We ran r2SCAN on orthorhombic nickel germanide (Pnma) and found that its share of sunlight that a flat surface absorbs is 44 %, its plasmonic quality −ε1/ε2 at 800 nm is 0.00, its reflectance at 800 nm is 53 %, its transmittance of daylight through a film 10 nm thick is 21 % and its contrast of the reflectance between polarisations at 800 nm is 14 points. We ran r2SCAN on Cd3Ba2Sb4 (C222) and found that its share of sunlight that a flat surface absorbs is 56 %, its plasmonic quality −ε1/ε2 at 555 nm is 0.00, its reflectance at 555 nm is 44 %, its transmittance of daylight through a film 10 nm thick is 27 % and its contrast of the reflectance between polarisations at 555 nm is 10 points. When CrNbN (P4/nmm) is calculated with r2SCAN+rVV10, the share of sunlight that a flat surface absorbs is 45 %, the plasmonic quality −ε1/ε2 at 633 nm is 0.00 and the reflectance at 633 nm is 49 %. We ran r2SCAN on BaPtSn3 (I4mm) and found that its share of sunlight that a flat surface absorbs is 42 %, its plasmonic quality −ε1/ε2 at 532 nm is 0.11, its reflectance at 532 nm is 56 %, its transmittance of daylight through a film 10 nm thick is 21 % and its contrast of the reflectance between polarisations at 532 nm is 2 points. When PdCaSb (Pnma) is calculated with r2SCAN, the share of sunlight that a flat surface absorbs is 55 %, the plasmonic quality −ε1/ε2 at 633 nm is 0.00, the reflectance at 633 nm is 25 % and the transmittance of daylight through a film 10 nm thick is 45 %. When MoNbSi4 (P4/mmm) is calculated with r2SCAN+rVV10, the share of sunlight that a flat surface absorbs is 52 %, the plasmonic quality −ε1/ε2 at 1550 nm is 0.15, the reflectance at 1550 nm is 61 % and the contrast of the reflectance between polarisations at 1550 nm is 1 points. We ran r2SCAN on Y2Pt (Pnma) and found that its share of sunlight that a flat surface absorbs is 49 %, its plasmonic quality −ε1/ε2 at 450 nm is 0.08, its reflectance at 450 nm is 40 % and its contrast of the reflectance between polarisations at 450 nm is 23 points. When InPtSr (Pnma) is calculated with r2SCAN, the share of sunlight that a flat surface absorbs is 43 %, the plasmonic quality −ε1/ε2 at 633 nm is 0.22, the reflectance at 633 nm is 50 %, the transmittance of daylight through a film 10 nm thick is 38 %, the contrast of the reflectance between polarisations at 633 nm is 8 points and the mean ε2 of the transitions between bands from 800 to 2500 nm is 30.2. When Bi2Te (P-3m1) is calculated with r2SCAN, the share of sunlight that a flat surface absorbs is 6 %, the plasmonic quality −ε1/ε2 at 250 nm is 1.76, the reflectance at 250 nm is 61 %, the transmittance of daylight through a film 10 nm thick is 33 % and the contrast of the reflectance between polarisations at 250 nm is 3 points. We ran r2SCAN on AcSbTe2 (Amm2) and found that its share of sunlight that a flat surface absorbs is 42 %, its plasmonic quality −ε1/ε2 at 633 nm is 1.37, its reflectance at 633 nm is 64 % and its transmittance of daylight through a film 10 nm thick is 74 %. We ran r2SCAN on Sn2Ir (Fm-3m) and found that its share of sunlight that a flat surface absorbs is 41 %, its plasmonic quality −ε1/ε2 at 250 nm is 0.00, its reflectance at 250 nm is 36 % and its transmittance of daylight through a film 10 nm thick is 37 %. We ran r2SCAN on potarite (HgPd) (P4/mmm) and found that its share of sunlight that a flat surface absorbs is 37 %, its plasmonic quality −ε1/ε2 at 800 nm is 0.69, its reflectance at 800 nm is 66 % and its transmittance of daylight through a film 10 nm thick is 32 %. We ran r2SCAN on InCd2Li2 (R-3m) and found that its share of sunlight that a flat surface absorbs is 24 %, its plasmonic quality −ε1/ε2 at 300 nm is 2.18, its reflectance at 300 nm is 77 %, its transmittance of daylight through a film 10 nm thick is 21 %, its contrast of the reflectance between polarisations at 300 nm is 12 points and its ratio of the second-greatest to the greatest of the three principal plasma energies is 0.84. When Y4PtTe3 (Pm-3m) is calculated with r2SCAN+rVV10, the share of sunlight that a flat surface absorbs is 54 %. We ran r2SCAN on CdPd2Ca2 (Immm) and found that its share of sunlight that a flat surface absorbs is 38 %, its plasmonic quality −ε1/ε2 at 633 nm is 0.39, its reflectance at 633 nm is 52 %, its transmittance of daylight through a film 10 nm thick is 41 %, its contrast of the reflectance between polarisations at 633 nm is 11 points and its ratio of the second-greatest to the greatest of the three principal plasma energies is 0.80. We ran r2SCAN on Ni2Hf3Sc (Fmm2) and found that its share of sunlight that a flat surface absorbs is 37 %, its plasmonic quality −ε1/ε2 at 633 nm is 0.30, its reflectance at 633 nm is 61 %, its transmittance of daylight through a film 10 nm thick is 24 %, its contrast of the reflectance between polarisations at 633 nm is 7 points and its mean ε2 of the transitions between bands from 800 to 2500 nm is 49.2. We ran r2SCAN on HgLi6 (R-3) and found that its share of sunlight that a flat surface absorbs is 18 %, its plasmonic quality −ε1/ε2 at 555 nm is 2.86, its reflectance at 555 nm is 82 %, its transmittance of daylight through a film 10 nm thick is 58 %, its contrast of the reflectance between polarisations at 555 nm is 8 points and its ratio of the second-greatest to the greatest of the three principal plasma energies is 1. We ran r2SCAN on CaIn2Sn (P4/mmm) and found that its share of sunlight that a flat surface absorbs is 19 %, its plasmonic quality −ε1/ε2 at 532 nm is 1.37, its reflectance at 532 nm is 77 %, its transmittance of daylight through a film 10 nm thick is 22 %, its contrast of the reflectance between polarisations at 532 nm is 5 points and its ratio of the second-greatest to the greatest of the three principal plasma energies is 0.94. We ran r2SCAN on ThYSbTe (P4/mmm) and found that its share of sunlight that a flat surface absorbs is 54 %, its plasmonic quality −ε1/ε2 at 800 nm is 0.36, its reflectance at 800 nm is 41 % and its transmittance of daylight through a film 10 nm thick is 61 %. When Ga4CoCa2Ge2 (I4/mmm) is calculated with r2SCAN, the share of sunlight that a flat surface absorbs is 47 %, the plasmonic quality −ε1/ε2 at 555 nm is 0.00, the reflectance at 555 nm is 51 %, the transmittance of daylight through a film 10 nm thick is 24 %, the contrast of the reflectance between polarisations at 555 nm is 1 points and the ratio of the second-greatest to the greatest of the three principal plasma energies is 1. We ran r2SCAN on Cu3NiY4Si4 (Pm) and found that its share of sunlight that a flat surface absorbs is 51 %, its plasmonic quality −ε1/ε2 at 633 nm is 0.00, its reflectance at 633 nm is 51 %, its contrast of the reflectance between polarisations at 633 nm is 9 points and its ratio of the second-greatest to the greatest of the three principal plasma energies is 0.92. When TaHfB3 (Cmcm) is calculated with r2SCAN, the share of sunlight that a flat surface absorbs is 44 %, the plasmonic quality −ε1/ε2 at 633 nm is 0.00, the reflectance at 633 nm is 53 %, the contrast of the reflectance between polarisations at 633 nm is 4 points and the ratio of the second-greatest to the greatest of the three principal plasma energies is 0.86. When PdLuGe (P-62m) is calculated with r2SCAN, the share of sunlight that a flat surface absorbs is 47 %, the plasmonic quality −ε1/ε2 at 633 nm is 0.06, the reflectance at 633 nm is 59 % and the transmittance of daylight through a film 10 nm thick is 26 %. We ran r2SCAN on PtGe2 (platinum digermanide) (Pnnm) and found that its share of sunlight that a flat surface absorbs is 50 %, its plasmonic quality −ε1/ε2 at 800 nm is 0.00, its reflectance at 800 nm is 44 %, its transmittance of daylight through a film 10 nm thick is 28 %, its contrast of the reflectance between polarisations at 800 nm is 11 points and its ratio of the second-greatest to the greatest of the three principal plasma energies is 0.75. When NiZrP (Pnma) is calculated with r2SCAN, the share of sunlight that a flat surface absorbs is 49 %, the plasmonic quality −ε1/ε2 at 633 nm is 0.00 and the reflectance at 633 nm is 50 %. When AlMg (P4/mmm) is calculated with r2SCAN, the share of sunlight that a flat surface absorbs is 18 %, the plasmonic quality −ε1/ε2 at 633 nm is 0.81, the reflectance at 633 nm is 82 %, the transmittance of daylight through a film 10 nm thick is 10 %, the contrast of the reflectance between polarisations at 633 nm is 12 points and the ratio of the second-greatest to the greatest of the three principal plasma energies is 1. When LuSe3 (Cmcm) is calculated with r2SCAN+rVV10, the share of sunlight that a flat surface absorbs is 36 %, the plasmonic quality −ε1/ε2 at 633 nm is 3.47 and the reflectance at 633 nm is 68 %. When CaPtSi (Pnma) is calculated with r2SCAN, the share of sunlight that a flat surface absorbs is 41 %, the plasmonic quality −ε1/ε2 at 350 nm is 0.03, the reflectance at 350 nm is 39 %, the transmittance of daylight through a film 10 nm thick is 45 %, the contrast of the reflectance between polarisations at 350 nm is 12 points and the ratio of the second-greatest to the greatest of the three principal plasma energies is 0.80. When Ba6PdPt (R-3) is calculated with r2SCAN, the share of sunlight that a flat surface absorbs is 49 %, the plasmonic quality −ε1/ε2 at 633 nm is 0.40, the reflectance at 633 nm is 53 % and the transmittance of daylight through a film 10 nm thick is 47 %. When Mo6CdSe8 (R-3) is calculated with r2SCAN, the share of sunlight that a flat surface absorbs is 60 %, the plasmonic quality −ε1/ε2 at 633 nm is 0.00, the reflectance at 633 nm is 43 %, the transmittance of daylight through a film 10 nm thick is 28 %, the contrast of the reflectance between polarisations at 633 nm is 1 points and the ratio of the second-greatest to the greatest of the three principal plasma energies is 0.97. We ran r2SCAN on Al2Zn2Ba (P4/nmm) and found that its share of sunlight that a flat surface absorbs is 39 %, its plasmonic quality −ε1/ε2 at 532 nm is 0.21, its reflectance at 532 nm is 54 % and its transmittance of daylight through a film 10 nm thick is 24 %. When LaSrSi3 (Cmcm) is calculated with r2SCAN, the share of sunlight that a flat surface absorbs is 49 %, the plasmonic quality −ε1/ε2 at 300 nm is 0.22, the reflectance at 300 nm is 49 %, the transmittance of daylight through a film 10 nm thick is 44 %, the contrast of the reflectance between polarisations at 300 nm is 19 points and the ratio of the second-greatest to the greatest of the three principal plasma energies is 0.51.